Calculated properties

CsMgCuSe2 (space group Cmme) by DD-RSH-CAM → theoretical band gap Eg 4.4 eV
MgPbZnSe3 (space group P3m1) by PBEsol+D3(BJ) → harmonic average of the effective mass of holes over crystal directions 0.562 m_0
LaInOSe2 (space group Aem2) by DFT (PBEsol) → volume per atom 22 A^3/atom
Nb3Ru (space group Fm-3m), at 15 GPa by HISS → softest optical mode frequency at q = 0 (negative if unstable) 228.8 cm-1
TiSnTe4 (space group P3m1), +0.75% biaxial strain in the (0001) plane by r2SCAN+rVV10 → perpendicular strain ε⊥ along the (0001) normal -1.013 %
S (space group C222_1), biaxial ε∥ = +0.75%, (001) plane by DD-RSH-CAM → theoretical minimum direct energy gap 3.584 eV
Sr8PtAu (space group C2/m) by DFT (r2SCAN) → N(E) within ~0.4 eV of EF 0.883 states/eV per atom, maximum zone-centre phonon frequency ω_max of the modelled cell 129.1 cm-1, enthalpy of mixing ΔH_mix from the P2/m end members Sr4Pt and Sr4Au 0.898 meV atom⁻¹
CaSF (space group C2/m), at the lattice parameters of BaSF by DFT (r2SCAN) → softest optical mode frequency at q = 0 (negative if unstable) -73.88 cm-1
CoPb2 (space group I4/mcm) by DFT (PBEsol) → elastic stiffness c33 148.7 GPa, elastic stiffness c44 24.59 GPa, Hill-averaged Poisson ratio 0.319, longitudinal sound speed in the polycrystalline material 3.259 km s⁻¹, vt (polycrystal) 1.679 km s⁻¹, Debye characteristic temperature from elastic data 205.7 K
GaAlN2 (space group P3m1) by DFT (r2SCAN) → theoretical band gap Eg 3.4 eV
YSc3S6 (space group Cm) by PET-OMAD-S+D3(BJ) (machine-learned potential) → enthalpy of formation -2.1 eV atom⁻¹
Ba2AuO2F (space group R-3m) by DFT (r2SCAN) → G_VRH 11.35 GPa, E_VRH 31.49 GPa, elastic stiffness c11 84.88 GPa, elastic stiffness c12 57.16 GPa, elastic stiffness c13 42.07 GPa
HgScAu2Si2 (space group P-6m2), biaxial ε∥ = +1.5%, (0001) plane by hybrid DFT (HSE06) → volume per atom 19 A^3/atom
HgGa4P4Te (space group R3m) by PET-OMat-S (machine-learned potential) (remark: without LO-TO splitting) → maximum zone-center phonon frequency (no LO-TO splitting) 357 cm-1
RuSn (space group Pm-3m) by DFT (PBEsol) → G_VRH 68.08 GPa, E_VRH 182.7 GPa, elastic stiffness c11 319.5 GPa, elastic stiffness c12 129.7 GPa, elastic stiffness c44 54.36 GPa, Hill-averaged Poisson ratio 0.342
HfTiSi2C4 (space group P3m1) by RPA@r2SCAN → enthalpy of formation -0.1 eV atom⁻¹